{"compound": "intermetallic Zr2PdAu", "space_group": "Fm-3m, #225", "method": "WC", "density of states within about 0.2 eV of the Fermi energy [states/eV per atom]": 1.153, "mean Fermi speed [10⁵ m/s]": 4.005}